Within r²SCAN+rVV10, Fm-3m LaH2(111) on P63/mmc Ru(0001) is found to have an ideal work of separation of 2.83 J/m², a minimum interfacial distance of 1.75 angstrom and a Φ(film) − Φ(substrate) of -2.62 eV.
Within r²SCAN+rVV10, cubic TaN(100) deposited on Ga$_2$Se$_3$(010) (remark: this method failed a lab check: work of separation) is found to have an ideal work of separation of 1.27 J/m².
Bi$_4$Se$_3$(0001) deposited on cubic HfO$_2$(111) was studied in r²SCAN+rVV10 (remark: this method failed a lab check: work of separation), where its ideal work of separation equals 0.331 J/m².
SeO$_2$(100) deposited on SrCl$_2$(111) was studied in r²SCAN+rVV10, where its ideal work of separation equals 0.511 J/m², its minimum interfacial distance equals 2.78 angstrom and its interface dipole (ID) equals 0.505 eV.